First-principles data

(1-ethyl-1,4-cyclohexadiene)(ethylbenzene)ruthenium adsorbed on a full inhibitor layer of butylphosphonic acid (bound by BuPO3H2 + OH* → PC4H10O3* + H2O; 0.7 per nm²) on methylated amorphous SiO2 (a model of SiOCH), with 2.8 Si-CH3 and 1.4 OH per nm² (1.45 nm² cell) was studied in optB88-vdW//r²SCAN+rVV10 (remark: not checked against measurements; one patch of a glass that a learned potential made; the slab may have a lower form), where its molecular adsorption energy (negative if bound) equals -1.21 eV.
A Zn atom (bonded to 4 O; 3.58 Å from the defect) at interstitial H (charge +1; as a hydroxyl; nearest metals Zn at 2.3 Å, Ga at 2.4 Å, Zn at 2.8 Å, In at 3.0 Å and Ga at 3.1 Å) in a-InGaZnO4 was studied in LAK on r²SCAN geometries (remark: such values missed their lab check; a learned potential made the glass; the structure isn't a minimum in HSE06; includes a lasting rearrangement of the glass), where its quadrupole coupling C_Q of ⁶⁷Zn equals 24.7 MHz.